With PET-OMAD-S+D3(BJ) (machine-learned potential), we obtain for ZrPCl (P3m1) (+2.4% biaxial strain in the (0001) plane) an energy difference ΔE with respect to the unstrained lattice of 9.471 meV/atom and a ⟨σ_∥⟩ (tension positive) of 2.841 GPa.
With DFT (PBE), we obtain for TaMo₃ (Pm3̄n, No. 223) a DOS within ~0.2 eV of E_F of 0.865 states/eV per atom.
With PW91, we obtain for an atomically thin sheet of Nb₃S₅Se (remark: doubtful: it includes the strain energy of another functional's geometry) an enthalpy of formation of -1.04 eV atom⁻¹.
Calculations on LuTlSeTe (R3m, No. 160) with MACE-MPA-0 (machine-learned potential) yield an atomic volume of 31.5 Å^3/atom.